Computed values

1. Ti3P (P4_2/n, No. 86), (210)-oriented surface: r2SCAN meta-GGA work function φ 3.68 eV
2. Zr3P (P4_2/n, No. 86), (211)-oriented surface: r2SCAN meta-GGA work function φ 3.79 eV